First-principles data

compound	symmetry	system	theory	result
Ba4Po3Te	Pm-3m	-	DFT (r2SCAN)	static dielectric constant 12
C7Ge4Si	P3m1	-	DFT (r2SCAN)	formation energy from the elements 0.8 eV atom⁻¹
AsBi2Cd3Sb3Sn3	Cm	-	PET-OMAD-S (machine-learned potential)	transverse sound velocity v_t of the polycrystalline aggregate 1.325 km s⁻¹; Debye temperature Θ_D from the average sound velocity 137.3 K
AgCsF6Hf	P312	under +6.75% shear between [1-100] and [11-20]	DFT (PBEsol)	E_strain 1.367 meV/atom; shearing stress 0.311 GPa